Calculated properties

According to r²SCAN+rVV10, ThSbSe in P4/nmm has a crystallographic density Dx of 9.02 g/cm³, an energy above the convex hull of competing phases of 26 meV per atom, a cohesive energy per atom of 5.42 eV atom⁻¹ and a density of states at the Fermi level of 0.43 per eV per atom.

According to DFT-r2SCAN, Ce3FeC3 (cerium iron carbide) in #176 has a crystallographic density Dx of 6.86 g/cm³, an energy above the convex hull of competing phases of 58 meV per atom, a cohesive energy per atom of 5.85 eV atom⁻¹ and a density of states at the Fermi level of 0.77 per eV per atom.

According to DFT-r2SCAN, SrAu2O4 in I41/a has a crystallographic density Dx of 9.22 g/cm³, an energy above the convex hull of competing phases of -220 meV per atom and a cohesive energy per atom of 4.10 eV atom⁻¹.

At the optB86b-vdW level, In2SeS in #160 shows a crystallographic density Dx of 5.03 g/cm³ and an energy above the convex hull of competing phases of 15 meV per atom.

At the r²SCAN+rVV10 level, Cs2MgBr4 (cesium magnesium bromide) in #62 shows a crystallographic density Dx of 3.79 g/cm³, an energy above the convex hull of competing phases of 25 meV per atom and a cohesive energy per atom of 3.25 eV atom⁻¹.

At the DFT-r2SCAN level, MgAl2SnN4 in I-42m shows a crystallographic density Dx of 4.37 g/cm³, an energy above the convex hull of competing phases of 60 meV per atom and a cohesive energy per atom of 4.92 eV atom⁻¹.

At the DFT-r2SCAN level, Pt2TiSi (platinum titanium silicide) in #63 shows a crystallographic density Dx of 12.89 g/cm³, an energy above the convex hull of competing phases of 52 meV per atom, a cohesive energy per atom of 6.12 eV atom⁻¹ and a density of states at the Fermi level of 0.51 per eV per atom.

According to optB86b-vdW, NdTeSe2 in #63 has a crystallographic density Dx of 6.69 g/cm³, an energy above the convex hull of competing phases of 22 meV per atom and a density of states at the Fermi level of 0.18 per eV per atom.

At the DFT-r2SCAN level, TbPdSb2 (terbium palladium antimonide) in #129 shows a crystallographic density Dx of 8.99 g/cm³, an energy above the convex hull of competing phases of 65 meV per atom and a density of states at the Fermi level of 0.55 per eV per atom.

According to r²SCAN+U, Cu8Sr8ClF31 in #8 has a crystallographic density Dx of 4.42 g/cm³.

According to DFT-r2SCAN, CuZn8Ta15N32 (copper zinc tantalum nitride) in #1 has a crystallographic density Dx of 9.40 g/cm³ and a cohesive energy per atom of 6.00 eV atom⁻¹.

According to r²SCAN+rVV10, Ba4Hf3O10 in I4/mmm has a crystallographic density Dx of 7.94 g/cm³, an energy above the convex hull of competing phases of 0 meV per atom and a cohesive energy per atom of 7.01 eV atom⁻¹.